Computed values

Calculations on TaBO4 [I41/amd] with HSE06 yield a calculated least direct gap of 5.29 eV and a calculated band gap with spin-orbit coupling of 5.25 eV.
With r²SCAN+rVV10, we obtain for Ag2HgSiSe3S [Cm] a bulk modulus of 46 GPa.
Calculations on triclinic Mn$_5$Fe$_2$H$_{13}$ [P$\bar{1}$, no. 2] with r2SCAN yield a net magnetic moment of 0.0 μB/atom.
With r2SCAN, we obtain for a zincblende Sn$_{0.5}$Ge$_{0.5}$(100) slab a surface energy of 0.8 J/m2.
Calculations on W4N8H7 [R3m] with rev-vdW-DF2 yield a volume of 8 Å³/atom.
With HSE06, we obtain for monoclinic LiB$_3$O$_2$N$_2$ [P2$_1$/m, no. 11] a net magnetic moment of 0.0 μB/atom.
With r²SCAN+rVV10, we obtain for monoclinic LiCuAsP$_3$ [P2$_1$, no. 4] a bulk modulus of 69 GPa.
With r2SCAN, we obtain for tetragonal K$_2$ZnSiTe$_4$ [I$\bar{4}$2m, no. 121] a volume of 32 Å³/atom.
With r2SCAN, we obtain for tetragonal Cu$_2$AuVSe$_4$ [P$\bar{4}$2m, no. 111] a volume of 23 Å³/atom.
Calculations on tetragonal Mg$_2$Hg$_2$Te$_3$I$_2$ [I$\bar{4}$m2, no. 119] with r²SCAN+rVV10 yield a net magnetic moment of 0.0 μB/atom.
With PBEsol, we obtain for orthorhombic molybdenum monoboride a formation energy of -0.6 eV/atom. Experimentally, MoB (phase not stated) has a formation enthalpy of -21 kcal/mol, or -0.455 eV/atom (298 K).
Calculations on monoclinic CuTa$_3$O$_8$ [P2$_1$/c, no. 14] with r²SCANh yield an electronic permittivity of 5.60, a lowest optical vibration at Γ of 41 cm⁻¹ and a highest vibration at Γ, with the longitudinal shift of 924 cm⁻¹.
With r2SCAN, we obtain for trigonal ZnWN$_2$ [P3m1, no. 156] (temperature: 300) a share of the heat-carrying phonons' scattering that is by four-phonon collisions at 300 K by the Boltzmann equation in r2SCAN of 9.2 % and a free path beyond which half of the heat is carried at 300 K by the Boltzmann equation in r2SCAN of 41.4 nm.
With PBEsol, we obtain for half-Heusler MgAuSn a formation energy of -0.5 eV/atom.
With phonons alone in r²SCAN, at 300 K, we obtain for L12 trinickel silicide (spin-orbit: if heavy) a phonon-limited resistivity at 300 K in r2SCAN, with any correction for spin-orbit coupling of 36.36 μΩ cm and a mean free path of electrons at 300 K in r2SCAN, with any correction for spin-orbit coupling of 9.5 nm.
With r2SCAN, we obtain for SrZr(BO3)2 [R-3] a bulk modulus of 110 GPa.